Cu₂HgS₂SiTe₂ (space group C2), F_Te defect, at the chemical potential limit most favorable to the defect by r2SCAN with HSE06 band edges (remark: further charges may be stable) => formation energy with the Fermi level at midgap 1.05 eV
CsHO₅Si₂ (space group Pnma), (001)-oriented surface, outermost layer half a plane of H, subsurface Cs by DFT-r2SCAN => displacement of surface hydrogen atoms away from the middle of the slab -0.24 Å
MgSe₂Zn (space group P3m1), F_Se defect, Wyckoff position 1b at (1/3, 2/3, 0.13) by DFT-HSE06 => (1+/1-) charge transition level above the VBM 2.60 eV, (1+/1-) charge transition level below the CBM 0.17 eV
V7S8 (space group P-1), (-221) surface, ending in V5S6 (out of V7S8) over V7S8 by DFT-r2SCAN => WF 4.72 eV
monoclinic Ga₂O₃, Ni_Ga defect, 4i Wyckoff site with reduced coordinates (0.34, 0, 0.19) by DFT-HSE06 => zero-phonon line (ZPL) for electron capture at q = 0 2.49 eV, lattice relaxation energy for electron capture by the 0 charge state 1.10 eV, mean phonon energy Eph for capture of an electron by the 0 charge state 77 meV, S (Huang–Rhys, lower bound) for e⁻ capture at q = 0 14.3, classical barrier height Eb for radiationless electron capture at defect charge 0 0.44 eV, Eem (radiative e⁻ capture, initial charge 0) 1.39 eV
SmMg2H7 (space group P41212), (001) surface, ending in H over half a plane of H, Mg and SmH3 by DFT-r2SCAN => surface energy γ 0.66 J/m²
C2H10Ga2Ge4N2O12 (space group P-1), (1-20) surface, ending in 2 O over 2 H by r2SCAN+rVV10 => energy of filled surface states above the top of the valence band 0.61 eV, mean in-plane tensile surface stress 0.5 N/m
O₄SrY₂ (space group Fd3̄m), Mg_Y defect, at the chemical potential limit most favorable to the defect by r2SCAN with HSE06 band edges => formation energy with the Fermi level at midgap 0.82 eV